V₂MoTe₆ [C2/m] (-2.25% axial strain along [010] at fixed cross-section) was studied in HSE06+D3(BJ), where its calculated Eg equals 0.00 eV.